| crystal | space group | case | experimental value | functional | calculated widest gap near the Fermi level [eV] | calculated gap between filled and empty levels [eV] |
|---|---|---|---|---|---|---|
| ordered Ga0.5Al0.5N | Cm, monoclinic | neutral Ga_i center, 48-atom supercell | - | PBE | 1.217 | 0.215 |
| K2TaNbO6 | Pm, monoclinic | - | KTa0.5Nb0.5O3 (alloy): band gap = 3.6 eV | HSEsol | 3.134 | 3.134 |